- hydroxyl-terminated α-Al2O3(0001) at a bridging OH coverage of 15.3 nm⁻², F atom (in F4HMoO; bonded to Mo) of the adsorbed product of the step O-MoF5* + H2O → O-MoF4(OH)* + HF (earlier: MoF6 binds at O-H and loses F as HF), adsorbate coverage of 0.73 per nm²: r2SCAN ΔSCF on r2SCAN+rVV10 geometries (remark: not checked against measurements; the product may have lower forms; less sure, as electrons probably drifted into a level that the hole pulls down) core-level F 1s binding-energy shift (relative to F bonded to Mo in gaseous MoF6) -4.37 eV, final-state (screening) part of the F 1s shift (relative to F bonded to Mo in gaseous MoF6) -1.06 eV
- H:Si(001)-2×1, band of the Si-H stretch of SiH2 bonded to two Si (the higher in wavenumber of 2 such; one mode per cell) at the reacting site before the step H* + H* → H2(g) (with both atoms from the first of two neighbouring top atoms that aren't dimerised (SiH-H and GeH-H); each site atom also has an outer H), slab model with a cell area of 2.4 nm²: r2SCAN+rVV10 mean length of the stretching bonds 1.486 Å, Cartesian force constant between the bond's two atoms (along the bond) 16.4 eV/Å²
- bare Ru(0001), reaction Hf(OtBu)4 → Hf(OtBu)3* + OtBu* (Hf(OtBu)4 = tetrakis(tert-butoxo)hafnium) at a full inhibitor layer of acetic acid (bound by AcOH → C2H3O2* + ½ H2; 7.6 per nm²), less one molecule per cell,, 1.57 nm² cell, gas at 10 Pa: transition-state theory on optB88-vdW//r2SCAN+rVV10 (remark: not checked against measurements; from a constrained structure, not a true saddle; the final products' energy is unknown; with estimated vibrations) log10 of the net rate per site in s⁻¹, ignoring competing reactions (150 °C) -38.7, log10 of the net rate per site in s⁻¹, ignoring competing reactions (250 °C) -32.3, log10 of the net rate per site in s⁻¹, ignoring competing reactions (350 °C) -27.9
- (111) face of bare copper, ordered monolayer of the alkyne C10H18 (R-C≡CH → RCC* + ½ H2, R = octyl), 5.21 molecules per square nanometre, with 2 in the computational cell: optB88-vdW on rev-vdW-DF2 geometries (remark: this kind of calculation missed its lab check; such changes were mostly too negative; noisy by about 0.05 eV) change in work function on coating -1.86 eV
- pair of neutral Li and In atoms in vacuum, lowest-lying state found, central collision (b = 0), energy in the centre-of-mass frame: scalar-relativistic PBE0 (remark: not checked against measurements) distance of closest approach (at 1 eV) 1.910 Å, distance of closest approach (at 3 eV) 1.651 Å, distance of closest approach (at 10 eV) 1.313 Å, distance of closest approach (at 30 eV) 1.023 Å, distance of closest approach (at 100 eV) 0.749 Å, distance of closest approach (at 300 eV) 0.519 Å
- Cu vacancy on Al-terminated C2/m CuAl(11-1), surface atoms displaced to the most stable 1×1 structure found, β = 125° setting: r2SCAN + transition-state theory with r2SCAN vibrations (remark: this method missed its lab check on pure metals' adatoms; a lower path may exist; another, rearranged cut of this plane is lower; this form of the face wouldn't be stable in equilibrium) log10 of the defect's own diffusion coefficient in cm²/s at 300 °C (across [1-10]) -16.4
- amorphous 3:1:2 indium-gallium-zinc oxide, Zn atom (bonded to 4 O; to 5 O without the defect; 3.44 Å from the defect) at an O vacancy (charge +2; the missing O was bonded to 2 In and 1 Ga; nearest metals Ga at 2.4 Å, In at 2.6 Å, Ga at 3.2 Å, In at 3.3 Å and Zn at 3.4 Å): HSE06 on r2SCAN geometries (remark: such values missed their lab check; a learned potential made the glass) quadrupole coupling C_Q of ⁶⁷Zn -30.7 MHz
- clean m-HfO2(-111), one impact of a neutral 50 eV Ar atom, incident along the normal, on a line that passes 0.80 Å from O 1.2 Å below the top and 1.59 Å from Hf 1.2 Å below the top, slab at 0 K: r2SCAN molecular dynamics (remark: not checked against measurements; one trajectory, not a mean) relaxed depth of the Ar that stays (below the host's highest atom, negative above it) 2.4 Å, distance from the Ar that stays to the nearest O atom (after relaxing) 2.49 Å, number of the slab's bonds left broken (between the atoms that remain, after relaxing) 6, number of new bonds in the slab (between the atoms that remain, after relaxing) 6
- the second intermediate in the aqueous cleavage of the Si-O bond of Si(NHSiH3)2(OH)-OSiH3 (a cluster model of silicon oxynitride) by water (helped by H3PO4), 3 further explicit waters, etchant at 1 mol/L, associative path; at this point: adduct: ωB97M-V/SMD//B3LYP-D4 Si-O Wiberg bond order (bond to the leaving group) 0.66, intrinsic atomic orbital charge on the central Si 1.80 e, intrinsic atomic orbital charge on the leaving O -1.01 e
- polar Pca2₁ phase of HfO2 with 3.12 cat.% Ba and compensating vacancies on 1.56% of O sites, biaxially strained (+2%) (001) film, single Hf31BaO63 SQS, coherent polarization reversal through the tetragonal structure: r2SCAN (remark: not checked against measurements; the tetragonal structure is no minimum here, so the path may pass by others) switching barrier 54.2 meV per formula unit, energy of the reversed state relative to the start, with the dopants left in place 38.8 meV per formula unit, spontaneous polarization (half the charge switched along c) 37.9 μC/cm²
- AuAl2 (Fm-3m, #225), one Cl atom captured by the Au monovacancy, Cl coordinated by 8 Al, vacancy formation energy included, Cl from HCl releasing H2, removed Au referenced to elemental Au: r2SCAN (remark: not checked against measurements; it has a very soft mode at the vacancy, so its vibrations are rough) solution energy (with zero-point energy) 3.37 eV
- gas-phase protolysis Pt(CH3)3Cp + HCl → Pt(CH3)2CpCl + CH4: PW6B95-D3(BJ)//ωB97X-D3(BJ) (remark: the same calculation in ωB97M-V missed its lab check on activation energies) transition-state enthalpy at 298 K (relative to the separated reactants, singlet path, step 2 of 2) 114.1 kJ/mol
- aqueous conversion of [Cu(CH5N)(H2O)5]²⁺ (octahedral, doublet, ligand bound by 1 amine N) to [Cu(CH5N)(H2O)4]²⁺ (square pyramidal, doublet, ligand bound by 1 amine N), balanced by liquid water; ligand, in any protonation state: methylamine: r2SCAN-D4/SMD//B3LYP-D4 with no outer waters (remark: not checked against measurements) standard Gibbs energy change at 25 °C 5.0 kJ/mol
- Rh (Fm-3m), in hydrostatic tension: r2SCAN (remark: run without spin, though a magnetic state lies lower at the highest stress; past the first instability in r2SCAN) hydrostatic tensile stress (at 10% mean linear strain) 37.7 GPa, hydrostatic tensile stress (at 12% mean linear strain) 38.7 GPa, hydrostatic tensile stress (at 14% mean linear strain) 38.7 GPa, hydrostatic tensile stress (at 16% mean linear strain) 37.9 GPa, hydrostatic tensile stress (at 18% mean linear strain) 36.7 GPa
- the reaction Ir(CH2CHCH2)(CO)2* → Ir(CO)2* + CH2CHCH2* on Al/Ir-terminated IrAl(110): optB88-vdW//rev-vdW-DF2 (remark: the same calculation in rev-vdW-DF2 missed its lab check) activation barrier from the adsorbed reactant 0.81 eV
- gaseous ReOF3, name: trifluorooxorhenium: ωB97M-V//ωB97X-D3(BJ) (remark: not checked against measurements; spin-contaminated) anion vertical detachment energy 3.61 eV